ScAuGe [F-43m], -0.8% uniaxial strain along [111]
functional: evGW0@r2SCAN
theoretical minimum direct band gap: 0.985 eV

PdPt₂Te₆ [R3̄, No. 148]
functional: DFT-PBEsol
electronic density of states near the Fermi level (within about 0.4 eV): 0.439 states/eV per atom
G_VRH: 36.07 GPa
Young's modulus (Voigt–Reuss–Hill average): 91.92 GPa
max. Γ phonon freq. (computed cell): 180.8 1/cm
E_mix (ref. PdTe₂ and PtTe₂, both P3̄m1): 2.136 meV per atom
Voigt-Reuss-Hill Poisson ratio ν_VRH: 0.274

Li4BaSb2 [R-3m]
functional: DFT-HSE06
lowest zone-center optical phonon frequency (negative if imaginary): 61.71 1/cm

Cs₂KRbPt₂C₄ [Cm, No. 8], ε_biax = -2% in the (010) plane
functional: DFT-HSE06
lowest zone-center optical phonon frequency (negative if imaginary): 14.64 1/cm